Computed values

DFT (r2SCAN) gives rhombohedral NaErS2 (space group R-3m, #166) a frequency ω of the strongest infrared-active mode of 189 cm⁻¹, an integrated molar absorption coefficient of the strongest IR band of 1112 km/mol, a total intensity of the IR-active modes of 1456 km/mol and a highest polar longitudinal optical phonon frequency of 314 cm⁻¹.
Experimentally, GaSe (phase not stated) has an electronic permittivity of 7 (single crystal, optical dielectric constant), a refractive index of 2.75 (single crystal, at 1547 nm) and a size of the birefringence of 0.35 (at 1000 nm, approximate value). r²SCAN and r²SCAN+rVV10 gives δ-GaSe an electronic part of the relative permittivity (εel) of 6.82, a vibrational part of the static dielectric constant of 2.09, a RI of 2.61, a birefringence of 0.339, a R (below Eg) of 0.199 and an optical polarizability of 7.74 Å³ per formula unit.
r²SCAN+U gives NdTiO3 (space group Pnma) (at 300 K) a median free path ℓ of the phonons that carry heat of 43 nm, a thermal-conductivity-weighted median phonon group velocity of 2.9 km s⁻¹ and a κ-weighted median phonon relaxation time of 12 ps.
r²SCAN+U gives MnAl2O4 spinel (space group Fd-3m, #227) (absolute temperature 300 K) a frequency at 50% cumulative lattice thermal conductivity for 100 nm grains of 125 cm⁻¹ and a frequency at 90% cumulative lattice thermal conductivity for 100 nm grains of 388 cm⁻¹.
DFT (r2SCAN) gives orthorhombic KNd2CuS4 (space group Cmcm, #63) a static dielectric constant ε0 of 15.
HSE06 + SOC gives p-type carriers in monoclinic Sr2InNbO6 (space group P21/c, #14) a thermoelectric power (TEP) at 300 K with doping of 1e+18 per cubic centimetre of 746 μV K⁻¹, a thermoelectric power (TEP) at 300 K with doping of 1e+19 per cubic centimetre of 548 μV K⁻¹, a thermoelectric power (TEP) at 300 K with doping of 1e+20 per cubic centimetre of 351 μV K⁻¹ and a thermoelectric power (TEP) at 300 K with doping of 1e+21 per cubic centimetre of 166 μV K⁻¹.
DFT (r2SCAN) predicts that monoclinic SrSbO2F (space group P21/m, #11) (absolute temperature 300 K) has a median free path ℓ of the phonons that carry heat of 13 nm, a thermal-conductivity-weighted median phonon group velocity of 2.3 km s⁻¹ and a κ-weighted median phonon relaxation time of 5.8 ps.
HSE06 + SOC predicts that monoclinic HfTi2Ni4As4 (space group Pm, #6) has an intrinsic conductivity per unit relaxation time (σ/τ) along the best-conducting principal axis at T = 300 K of 33 ×10¹⁸ per Ω m s, an intrinsic conductivity per unit relaxation time (σ/τ) along the best-conducting principal axis at T = 600 K of 38 ×10¹⁸ per Ω m s, an intrinsic conductivity per unit relaxation time (σ/τ) along the best-conducting principal axis at T = 900 K of 45 ×10¹⁸ per Ω m s, an intrinsic conductivity per relaxation time σ/τ at 300 K along the second most conductive axis of 21 ×10¹⁸ per Ω m s, an intrinsic conductivity per relaxation time σ/τ at 600 K along the second most conductive axis of 22 ×10¹⁸ per Ω m s and an intrinsic conductivity per relaxation time σ/τ at 900 K along the second most conductive axis of 24 ×10¹⁸ per Ω m s.